First-principles data

## free-standing Hf<sub>0.5</sub>Zr<sub>0.5</sub>O<sub>2</sub> slab (parent phase: monoclinic P21/c, orientation: (111), cation layers: 5), Hf and Zr ordered on alternate planes, bare 2×1 slab
r2SCAN+rVV10 results
remark: not checked against measurements
mean bond length of surface oxygen with 2 cation neighbours: 2.00 Å
mean net Bader charge of surface O coordinated to 2 metal atoms: -1.26 e
mean bond length of surface oxygen with 3 cation neighbours: 2.15 Å
mean net Bader charge of surface O coordinated to 3 metal atoms: -1.33 e
mean bond length of surface oxygen with 4 cation neighbours: 2.21 Å
mean net Bader charge of surface O coordinated to 4 metal atoms: -1.35 e

## a free-standing (101) film of 10 cation layers cut from polar orthorhombic (Pca21) HfO2, polar axis c, bare
r2SCAN+rVV10 results
remark: not checked against measurements; it may have no barrier to the lower form; only metastable
mean d(M–O_2c) at the P⁺ surface: 2.03 Å
average Bader charge of O_2c on the P+ surface: -1.32 e
mean d(M–O_3c) at the P⁺ surface: 2.16 Å
average Bader charge of O_3c on the P+ surface: -1.31 e

## a free-standing (100) film of 7 cation layers cut from monoclinic (P21/c) ZrO2, bare
r2SCAN+rVV10 results
remark: not checked against measurements
⟨d<sub>M</sub>–O⟩ for μ_2-O at the lower-E<sub>vac</sub> surface: 2.05 Å
mean Bader partial charge of O with cation coordination number 2 at the lower-vacuum-level termination: -1.27 e
⟨d<sub>M</sub>–O⟩ for μ_3-O at the lower-E<sub>vac</sub> surface: 2.09 Å
mean Bader partial charge of O with cation coordination number 3 at the lower-vacuum-level termination: -1.31 e